An In atom (bonded to 4 O at 2.05 to 2.10 Å) in amorphous InGaZnO4 of low density (4.75 g/cm³) (defect-free, quenched sample 8) was studied in r2SCAN meta-GGA (remark: such values missed their lab check, which had only other elements; a learned potential made the glass; the sign means little, as η is near 1), where its quadrupole coupling C_Q of ¹¹⁵In equals 130 MHz and its field-gradient asymmetry η equals 0.99.